DFT results

HSE06 on r²SCAN geometries gives a metal with a share of the trapped electrons at an O vacancy holding one H (charge -1; with two electrons trapped on metals) in a-In–Ga–Zn–O with cation ratio In:Ga:Zn = 2:1:3 (remark: such values missed their lab check, which had only other elements; a learned potential made the glass; most sites may ionize in a larger cell; some sites aren't minima in HSE06; some sites include a lasting rearrangement of the glass; most sites are probably less stable than at charge +1) a mean absolute ¹¹⁵In NQCC (C_Q) for 27 sites occupied by In of 334 MHz, a ¹¹⁵In nuclear quadrupole coupling constant C_Q (absolute value, minimum over 27 indium sites) of 176 MHz, a maximum magnitude of the ¹¹⁵In quadrupolar coupling constant C_Q over 27 In sites of 595 MHz, a 1σ variation over 27 In sites in the unsigned ¹¹⁵In NMR quadrupolar coupling C_Q of 109 MHz, a 4-site mean of the magnitude of C_Q = eQV_zz/h for In-115 bound to 3 O of 343 MHz and a 16-site mean of the magnitude of C_Q = eQV_zz/h for In-115 bound to 4 O of 330 MHz.